DFT results

Task: estimate the vdW-DF-C09 result for TaVIr₆Al₄ (No. 139).
Answer: density of states N(E) averaged over approximately EF ± 0.4 eV 0.382 states/eV per atom

Q: What does PET-OMAD-S (machine-learned potential) give for FeSi (R-3m)?
A: The volume per atom is 10.2 A^3/atom.

Q: What does r2SCAN give for Pt₅In (No. 189) (+1.6% biaxial strain in the (0001) plane) (remark: without LO-TO splitting)?
A: The highest-frequency Γ mode without LO–TO splitting is 179 cm^-1.

Task: estimate the r2SCAN result for ordered InP₀.₄As₀.₆ (No. 44) (remark: without LO-TO splitting).
Answer: highest-frequency Γ mode without LO–TO splitting 324 cm^-1

Q: What does HSE06 give for Sn₂Ge₃C₅Si₂ (No. 1)?
A: The computed energy band gap is 0.78 eV.

Q: What does PBEsol+DMFT give for Nb2ZnC (P63/mmc) (+2% biaxial strain in the (10-10) plane)?
A: The max. long-lived d moment (PM state) is 0.067 μ_B, the largest unscreened (instantaneous) d-shell local moment is 1.710 μ_B and the quasiparticle mass enhancement is 1.091.

Q: What does HSE06 give for Bi₂ScAlO₆ (No. 146)?
A: The ρ is 7.794 g/cm³, the average nearest-neighbour interatomic distance is 2.001 Å, the length of lattice vector a is 5.562 Å, the unit-cell parameter c is 13.98 Å, the average nearest-neighbor distance around Al (CN = 6) is 1.936 Å and the average nearest-neighbor distance around Sc (CN = 6) is 2.104 Å.

Q: What does PBEsol give for Ru₂Ti₂CN (No. 6) (remark: doubtful: it relaxed to a cell whose proportions differ from the given one's by over 8%)?
A: The ΔEf is -0.60 eV/atom.